First-principles data

At the DFT-PBEsol level, CsBr (cesium bromide) (Pm3̄m) (keeping the TlBr lattice) shows a G_VRH of 23.03 GPa, a VRH Young's modulus of 60.00 GPa, a C11 of 68.08 GPa, a C12 of 41.98 GPa and a C44 of 33.68 GPa. Experiment gives unstrained CsBr (cubic, Pm-3m) a shear modulus of 8.8 GPa (293 K, polycrystal average from single-crystal data) and a Young's modulus of 23 GPa (polycrystal, 293 K).
According to WC, HP3-silicon disulfide (under biaxial strain of +1.6% in the (001) plane) has a strain energy of 0.450 meV atom⁻¹ and an average in-plane stress (tensile positive) of 0.348 GPa.
According to SevenNet-0 (machine-learned potential), ordered HgS₀.₅Se₀.₅ (Cm) has an enthalpy of formation of -0.17 eV per atom.
At the PET-MAD-S 1.6 (machine-learned potential) level, PbMgSSe (P3m1) shows an average volume per atom of 30.6 Å³ per atom.
According to DFT-r2SCAN, ordered Sn₀.₂₅Ge₀.₂₅Si₀.₅O₂ (Cmm2) has an electron band mass of 0.33 m₀.
According to WC, PbSrSn₂O₆ (P4/mmm) has an electron band mass of 0.21 m₀.
At the DFT-r2SCAN level, AuSn2Sb2 (C222) shows a maximum distance from Sb to its first-shell neighbors of 3.105 Å.
According to DFT-PBE, Ba₂AgSb (Fm3̄m) has a lattice parameter along the a axis of 8.371 Å, a mass per unit volume of 5.709 g/cm^3, an average distance from each atom to its closest neighbor of 3.625 Å, a minimum first-shell distance around Sb of 3.625 Å and a maximum distance from Sb to its first-shell neighbors of 3.625 Å.
At the GW (G0W0@PBE) level, KNaI2 (R-3m) shows a theoretical electronic band gap of 5.95 eV.
According to DFT-PBEsol, NbV2MoSe6 (R3) (remark: doubtful) has an average volume per atom of 19.0 Å³ per atom.
At the DFT-PBEsol level, RuCoAl₂ (P4/mmm) shows an average volume per atom of 12.3 Å³ per atom.
At the DFT-PBEsol level, zinc-blende manganese mononitride (under biaxial strain of -1% in the (110) plane) shows a mass per unit volume of 6.179 g/cm^3, an average distance from each atom to its closest neighbor of 1.816 Å, a minimum first-shell distance around N of 1.816 Å, a maximum distance from N to its first-shell neighbors of 1.823 Å and a relative change in the (110) interplanar spacing of 1.609 %.